Computed values

r2SCAN+rVV10 with HSE06 band edges run on orthorhombic SiSe2, P incorporated on the Si sublattice (PSi), at the defect's most favorable μ limit finished: E_f(q = +1, E_F = E_VBM) = -0.38 eV, E_f(q = 0, E_F = E_VBM) = 0.90 eV, E_f(q = -1, E_F = E_VBM) = 2.50 eV
r2SCAN meta-GGA run on CrInZnS4 (space group Imma), (110) face, half a layer of Zn termination above S finished: energy of occupied surface states above the valence band maximum = 0.12 eV, azimuthally averaged tensile surface stress = 0.6 N/m
r2SCAN meta-GGA run on InCa3P3 (space group Pnma), (101) face, Ca termination above Ca, P and P finished: surface energy γ = 0.9 J/m^2
r2SCAN meta-GGA run on CoMg13 (space group C2/m), (001) face, Mg termination above Mg and 2 Mg and, on the other side, Mg termination above 2 Mg finished: mean surface energy γ = 0.88 J/m^2, mean surface stress (f_xx + f_yy)/2 (tension positive) = 0.7 N/m